| compound | method | remark | unrelaxed work of separation [J/m²] | spacing [Å] | work function of the contact [eV] | change of vacuum level on adding the sheet [eV] |
|---|---|---|---|---|---|---|
| monolayer GaTe on Ir(111) | r²SCAN+rVV10 | - | 1.168 | 2.499 | 5.632 | -1.303 |
| monolayer WSSe (S side down) on As(01-12) | r²SCAN+rVV10 | - | 0.371 | 3.213 | 4.437 | -0.642 |
| monolayer MoSSe (S side down)/Zn(0001) interface | r²SCAN+rVV10 | - | 0.522 | 3.03 | 4.191 | -0.256 |
| monolayer BiOCl/NbSe2 interface | r²SCAN+rVV10 | - | 0.230 | 3.284 | 5.766 | -0.047 |
| monolayer MoS2/IrO2(110) interface | r²SCAN+rVV10 | - | 0.685 | 2.047 | 6.014 | -0.708 |
| monolayer HfS2/Td-WTe2 interface | r²SCAN+rVV10 | - | 0.253 | 3.337 | 4.658 | 0.480 |
| monolayer WSe2/NbSe2 interface | r²SCAN+rVV10 | - | 0.310 | 3.417 | 5.799 | -0.473 |
| monolayer α-In2Se3 (octahedral In down)/VS2 interface | r²SCAN+rVV10 | - | 0.269 | 3.286 | 5.681 | -1.449 |
| monolayer MoS2/Ta(100) interface | r²SCAN+rVV10 | the sheet didn't stay whole | 4.007 | 2.021 | 3.916 | 1.146 |
| monolayer ZrS2/NbSe2 interface | r²SCAN+rVV10 | - | 0.258 | 3.308 | 5.758 | -0.013 |
| monolayer GaTe/Co(0001) interface | r²SCAN+rVV10 | - | 1.016 | 2.458 | 5.071 | -0.973 |
| monolayer α-In2Se3 (octahedral In down)/ZrSiSe interface | r²SCAN+rVV10 | - | 0.305 | 3.186 | 4.870 | -0.908 |
| monolayer ZrNCl/Ni(110) interface | r²SCAN+rVV10 | - | 0.747 | 2.239 | 4.362 | 0.247 |
| monolayer WSi2N4 on Ag(100) | r²SCAN+rVV10 | - | 0.430 | 3.10 | 4.290 | -0.786 |
| monolayer ZrS2/Td-WTe2 interface | r²SCAN+rVV10 | - | 0.252 | 3.331 | 4.701 | 0.616 |
| monolayer PdSe2 on WSi2(110) | r²SCAN+rVV10 | the sheet didn't stay whole | 2.798 | 2.57 | 4.296 | 0.873 |
| monolayer MoSSe (Se side down) on TiTe2 | r²SCAN+rVV10 | - | 0.277 | 3.627 | 5.028 | 0.660 |
| monolayer GeS on TiTe2 | r²SCAN+rVV10 | - | 0.312 | 3.321 | 5.021 | -0.048 |
| monolayer TiS3 on Pd(100) | r²SCAN+rVV10 | - | 1.553 | 2.115 | 5.164 | -0.133 |
| monolayer MoTe2/Td-MoTe2 interface | r²SCAN+rVV10 | - | 0.336 | 3.377 | 4.809 | -0.024 |
| monolayer PtSe2/Ta(110) interface | r²SCAN+rVV10 | the sheet didn't stay whole | 5.423 | 1.93 | 4.923 | 0.430 |
| monolayer antimonene/ZrSiS interface | r²SCAN+rVV10 | - | 0.301 | 3.108 | 4.811 | -0.119 |
| monolayer TiS3/Td-MoTe2 interface | r²SCAN+rVV10 | - | 0.327 | 3.259 | 4.589 | 0.448 |
| monolayer BiOI/TaC(100) interface | r²SCAN+rVV10 | - | 0.470 | 3.344 | 3.641 | 0.531 |
| monolayer SnSe2/Os(10-10) interface | r²SCAN+rVV10 | the sheet didn't stay whole | 5.615 | 1.65 | 5.230 | 0.155 |
| monolayer WSSe (Se side down)/Au(110) interface | r²SCAN+rVV10 | - | 0.719 | 2.673 | 5.079 | -0.159 |
| monolayer MoSe2/MoSi2(110) interface | r²SCAN+rVV10 | - | 0.754 | 2.853 | 4.144 | 0.193 |
| monolayer α-In2Se3 (octahedral In down) on Sn(101) | r²SCAN+rVV10 | - | 0.474 | 2.767 | 4.304 | -0.459 |
| monolayer SnSe2/graphite interface | r²SCAN+rVV10 | - | 0.285 | 3.477 | 4.475 | 0.782 |
| monolayer PbI2 on Mo(110) | r²SCAN+rVV10 | the sheet didn't stay whole | 2.170 | 2.51 | 4.602 | 0.022 |
| monolayer h-BN/ZrSiTe interface | r²SCAN+rVV10 | - | 0.257 | 3.61 | 4.898 | -0.193 |
| monolayer BiOCl/Au(111) interface | r²SCAN+rVV10 | - | 0.376 | 3.052 | 5.259 | -0.476 |